Compound & Space group & Theory & Result & observed \\
\hline
NaSbBr4 & C2/c & r2SCAN+rVV10 & field gradient Vzz (Na) -0.36 ×10²¹ V/m²; field gradient's asymmetry (Na) 0.86; quadrupole coupling size (Na) 0.909 MHz; highest NQR line (Na) 0.508 MHz; field gradient Vzz (Sb) 11.9 ×10²¹ V/m²; field gradient's asymmetry (Sb) 0.94 & - \\
CdGeKP$_{2}$ & P$\bar{1}$ & r2SCAN+rVV10 & electrons per atom (filled shells, K 3p) 6.0; band centre from the valence band top (filled shells, K 3p) -14.20 eV; electrons per atom (filled shells, Cd 4d) 10; band centre from the valence band top (filled shells, Cd 4d) -8.59 eV; electrons per atom (filled shells, Ge 4s) 1.3; band centre from the valence band top (filled shells, Ge 4s) -9.16 eV & - \\
Sc6Pd5In & Immm & r2SCAN meta-GGA & reflectance (450 nm) 28 %; reflectance (550 nm) 35 %; reflectance (633 nm) 49 %; reflectance (650 nm) 52 % & - \\
Cu$_{3}$SiSr & Imma & r2SCAN meta-GGA & permittivity at 633 nm (ε1) -6.9; permittivity at 633 nm (ε2) 17 & - \\
Ba$_{2}$CuGa$_{3}$ & Pmm2 & r2SCAN meta-GGA & nearest neighbours (Cu–Ga) 2.51 Å; nearest neighbours (Ga–Ga) 2.54 Å; nearest neighbours (Ba–Ga) 3.54 Å & - \\
Ag$_{5}$S$_{7}$Si$_{2}$ & Cc & r2SCAN meta-GGA & resistivity times mean free path along worst axis 72.9 ×10⁻¹⁶ Ω m² & - \\
MoNaO$_{6}$Te & P$\bar{3}$1c & r2SCAN meta-GGA & largest spin moment within a sphere 0.43 μB & - \\
Bi$_{2}$O$_{7}$Ti$_{2}$ & Fd$\bar{3}$m & HSE06 hybrid DFT & theoretical band gap 3.90 eV & band gap 3.0 eV \\
FeTiZn$_{4}$ & F$\bar{4}$3m & r2SCAN meta-GGA & mean Bader charge (Ti) 1.22 e; mean Bader charge (Fe) 0.00 e; mean Bader charge (Zn) -0.30 e & - \\
Br$_{8}$Fe$_{2}$Fr & C2/m & r2SCAN+U+rVV10 & volume 35.9 Å³ per atom & - \\
As$_{4}$Ge$_{3}$ & P$\bar{4}$3m & r2SCAN meta-GGA & field gradient Vzz (Ge) -0.139 ×10²¹ V/m²; field gradient's asymmetry (Ge) 0.00; quadrupole coupling size (Ge) 0.657 MHz; highest NQR line (Ge) 0.109 MHz; field gradient Vzz (As) -9.15 ×10²¹ V/m²; field gradient's asymmetry (As) 0.00 & - \\
C$_{7}$H$_{6}$HgI$_{2}$N$_{2}$ & P2$_{1}$/c & r2SCAN+rVV10 & mean Bader basin volume (Hg) 26.4 Å³; mean Bader basin volume (C) 10.2 Å³; mean Bader basin volume (N) 14.0 Å³; mean Bader basin volume (H) 6.4 Å³; mean Bader basin volume (I) 48.8 Å³ & - \\
BiIn$_{2}$Te$_{4}$ & I4/m & r2SCAN+rVV10 & nearest neighbours (In–Te) 2.82 Å; nearest neighbours (Bi–Te) 3.16 Å & - \\
KRhU2S4 & Cmcm & r2SCAN meta-GGA & magnetisation 0.29 T; spin polarisation at Fermi level 71 % & - \\
AlC$_{2}$SiV$_{4}$ & P$\bar{6}$m2 & r2SCAN meta-GGA & shear modulus 134 GPa; Young's modulus 328 GPa; Poisson ratio 0.22; density 5.10 g/cm³; hydrostatic bulk modulus 198 GPa; universal anisotropy index 0.32 & - \\
Cl$_{2}$Cs$_{2}$F$_{4}$W & C2/m & r2SCAN+U+rVV10 shifted to the HSE06 gap & theoretical onset above band gap 1.41 eV; onset of direct absorption at 10 per μm 5.97 eV; direct absorption at 589 nm 0.00 per μm; efficiency of an ideal solar cell 0.5 μm thick by direct absorption 0.9 % & - \\
CmAuAl$_{4}$Ge$_{2}$ & R$\bar{3}$m & r2SCAN meta-GGA & field gradient Vzz (Ge) -3.19 ×10²¹ V/m²; field gradient's asymmetry (Ge) 0.00; quadrupole coupling size (Ge) 15.1 MHz; highest NQR line (Ge) 2.52 MHz & - \\
Sr2ZnMoO6 & I4/m & r2SCAN shifted to the HSE06 gap & refractive index at long wavelengths 2.21; electronic permittivity 4.89; refractive index at 589 nm 2.31; birefringence at long wavelengths 0.003; birefringence at 589 nm 0.009; Abbe number 17 & - \\
MgNb2Rh3Bi3 & Cc & r2SCAN meta-GGA & elastic constant (C11) 202 GPa; elastic constant (C12) 97.4 GPa; elastic constant (C13) 94.1 GPa; elastic constant (C22) 197 GPa; elastic constant (C23) 98.8 GPa; elastic constant (C33) 200 GPa & - \\
MgHfZr2 & R3m & r2SCAN meta-GGA & theoretical band gap with spin-orbit coupling 0.00 eV & - \\
P$_{2}$S$_{6}$TlY & P2$_{1}$ & r2SCAN shifted to the HSE06 gap & refractive index at long wavelengths 2.43; electronic permittivity 5.89; refractive index at 589 nm 2.56; birefringence at long wavelengths 0.083; birefringence at 589 nm 0.089; Abbe number 14 & - \\
Br$_{7}$K$_{3}$Pu & Cm & r2SCAN+rVV10 & net magnetic moment 0.36 μB per atom & - \\
Al$_{4}$Ca$_{3}$Mg$_{2}$ & C2/m & r2SCAN meta-GGA & nearest neighbours (Al–Al) 2.74 Å; nearest neighbours (Mg–Al) 2.87 Å; nearest neighbours (Ca–Al) 3.12 Å & - \\
Br$_{5}$FrRb$_{4}$ & Immm & r2SCAN with spin–orbit coupling & valence spin splitting 0.00 meV; valence spin splitting coefficient α 0.00 eV Å; conduction spin splitting 0.00 meV; conduction spin splitting coefficient α 0.00 eV Å & - \\